Simulation summary

biaxially strained H-covered Si(001)-(2×1), ε = +1.5%, reaction C (second layer) + Si (top layer) → C (top layer) + Si (second layer) (direct exchange between the top two layers; the two bonded atoms swap places directly, with no adatom or vacancy to help), 2.44 nm² cell by HSE06-D3(BJ)//r²SCAN+rVV10 with a ωB97M-V cluster correction (remark: not checked against measurements) → reaction energy -0.49 eV
freestanding corundum-type Al2O3 (α phase, R-3c) nanosheet with (11-20) faces and a thickness of 6 cation layers, indexed on a 4.8 × 4.8 × 13.0 Å cell, with 2 H2O taken up on each face per 36 Å² cell by LDA on r²SCAN+rVV10 geometries (remark: not checked against measurements; sensitive to the arrangement of H) → magnitude of the difference between its faces' vacuum levels 0.00 eV
the reaction SiClI3* → SiClI2* + I* on Si-terminated TiSi(210) (axes b < c < a) by harmonic transition-state theory on optB88-vdW//rev-vdW-DF2 (remark: the same calculation in rev-vdW-DF2 missed its lab check on barriers; it probably has a faster way to split) → log10 of the backward rate constant in s⁻¹ (300 °C, per site at unit coverages) 4.3, log10 of the reaction probability per collision from the gas (300 °C) 0.0
clean molybdenum (110) surface, reaction Mo(C6H6)2 → C12H11Mo* + H* (by C-H scission) at a full inhibitor layer of (dimethylamino)trimethylsilane (bound by SiMe3(NMe2) → SiC5H14N* + ½ H2; 2.0 per nm²), less one molecule per cell,, 1.54 nm² cell, gas at 10 Pa by transition-state theory on r²SCAN+rVV10 (remark: not checked against measurements; with estimated vibrations) → Arrhenius activation energy of the reaction from the adsorbed state (250 °C) 0.11 eV, log10 of the prefactor of the reaction from the adsorbed state in s⁻¹ (250 °C) 13.1, log10 of the rate constant of the reaction from the adsorbed state in s⁻¹ (250 °C) 12.1, log10 of the reverse rate constant in s⁻¹ (250 °C) 7.2